Calculated properties

With r²SCAN with HSE06's shift, we obtain for amorphous arsenic-antimony-selenium (25 at.% As, 14 at.% Sb and 61 at.% Se) (remark: a learned potential made the glass; this method failed a lab check: Tauc gap, between like materials) a computed Tauc gap of 1.56 eV.

With r²SCAN with HSE06's shift, we obtain for amorphous Al29.7Mg11.2Ca7.8O27.2N24.1 (remark: a learned potential made the glass) a computed Tauc gap of 3.69 eV and a n (λ = 633 nm) of 1.907.

Calculations on amorphous germanium-antimony-selenium (21 at.% Ge, 43 at.% Sb and 36 at.% Se) with r²SCAN with HSE06's shift (remark: a learned potential made the glass; this method failed a lab check: Tauc gap, between like materials) yield a computed Tauc gap of 0.538 eV.

With r²SCAN with HSE06's shift, we obtain for amorphous Hf36Sc36Ta28 oxide (remark: a learned potential made the glass) a computed Tauc gap of 5.00 eV and a n (λ = 633 nm) of 2.110.

With r²SCAN with HSE06's shift, we obtain for amorphous Al12.8Zr10.3Hf6.4Si6O64.5 (remark: a learned potential made the glass) a computed Tauc gap of 5.50 eV and a n (λ = 633 nm) of 1.890.

Calculations on amorphous Al77B23 oxide with r²SCAN with HSE06's shift (remark: a learned potential made the glass) yield a computed Tauc gap of 6.01 eV and a n (λ = 633 nm) of 1.631.

With r²SCAN with HSE06's shift, we obtain for amorphous Al31.2Hf7.3O61.5 (remark: a learned potential made the glass) a computed Tauc gap of 5.87 eV and a n (λ = 633 nm) of 1.769.

With r²SCAN with HSE06's shift, we obtain for amorphous gallium-arsenic-selenium (24 at.% Ga, 34 at.% As and 42 at.% Se) (remark: a learned potential made the glass; this method failed a lab check: Tauc gap, between like materials) a computed Tauc gap of 1.40 eV.